According to RPBE//r2SCAN+rVV10, the etch step ClF3(g) → ClF (on 3 Re) + F (on 1 Re) + F (on 3 Re) (ClF3 breaking its Cl-F bond) on bare rhenium (0001) facet (1.05 nm² surface cell) (remark: not checked against measurements) has a reaction energy from the separated reactants to the product of -5.72 eV.
According to HSE06-D3(BJ)//r2SCAN+rVV10, the reaction [C4H9O3P]H* + MoOCl4 → [C4H9O3P]MoOCl3* + HCl at a full inhibitor layer of butylphosphonic acid (bound by BuPO3H2 + OH* → PC4H10O3* + H2O; 3.4 per nm²) on amorphous SiO2 with 4.1 OH per 100 Å² of surface (1.45 nm² supercell) (remark: not checked against measurements; a chelated product may be lower; one patch of a glass that a learned potential made; the slab has a lower form) has a reaction energy from the separated reactants to the separated products of -0.16 eV.